Computed values

HF/SnO<sub>2</sub>(110) (rutile, 2.3 molecules nm⁻² adsorbed on the clean surface), 1.29 nm² surface cell
functional: r²SCAN+rVV10
remark: from a provisional projection; sensitive to the slab's thickness
ICOHP(H-O), mean for added H bonded to 1 O: -9.19 eV
ICOBI bond index of the H–O bonds, averaged over added H with O coordination number 1: 0.75